First-principles data

Crystal & Space group & Functional & Mass density [g cm⁻³] & Energy above the lowest-energy combination of other phases [meV atom⁻¹] & Cohesive energy of the solid [eV per atom] & Density of states at the Fermi energy [per eV per atom] \\
\hline
Al2IrSiTh & I4mm & r2SCAN & 8.92 & -13 & 5.91 & 0.29 \\
Al3La2Y & P6_3/mmc & r2SCAN & 4.70 & 43 & 4.22 & 0.44 \\